bare Mo(110) surface, surface Mo atom (bonded to 10 Mo, and to O of the adsorbate; 0.1 Å above the adsorbate-free surface's top heavy atom; one of 2 alike) beside intact adsorbed EtOH, coverage 0.89 per nm² by r2SCAN+rVV10 => shortest bond length Mo-Mo 2.67 Å, longest bond length Mo-Mo 3.18 Å, bond length Mo-O (to the adsorbate) 2.39 Å